compound; system; theory; remark; core-level Co 2p3/2 binding energy (from the Fermi level, calibrated to one measured line) [eV]
pristine Co(0001); "surface Co atom (bonded to H and 9 Co; level with the adsorbate-free surface's top heavy atom; one of 4 alike) beside the adsorbed product of the step H2 → H* + H* (H2 dissociates at a bond to H), adsorbate coverage of 1.19 per nm²"; r2SCAN ΔSCF on r2SCAN+rVV10 geometries; "its calibration, in a metal, may not carry over; the product may have lower forms; about the mean of a spin-split line"; 778.34